Computed values

| compound | space group | case | theory | remark | total magnetic moment per atom [μB per atom] |
|---|---|---|---|---|---|
| Fe-Pt-Ag compound FePt6Ag | I4/mmm | - | DFT (PBEsol) | - | 0.0 |
| TmCuGe (thulium copper germanide) | P6_3mc | [11-20] axis strained uniaxially by +1.2% | DFT (PBEsol) | - | 0.5 |
| pyrite-type NiF2 | - | parallel spin configuration | DFT (PBEsol) | - | 0.7 |
| Pu2O2S | P-3m1 | +0.8% uniaxial strain along [0001] | optPBE-vdW | - | 2.0 |
| Cr-Au compound Cr3Au5 | Cmmm | +3% biaxial strain parallel to (001) | DFT (r2SCAN) | not the ground state | 1.6 |
| Mn-Au-Ni compound Mn2Au4Ni3 | C2/m | - | DFT (r2SCAN) | - | 1.1 |
| MnAg3 | Pm-3m | - | BLYP | not the ground state | 1.1 |
| V3ZrS8 | R-3m | on the lattice of Hf3ZrS8 | mTASK | - | 0.2 |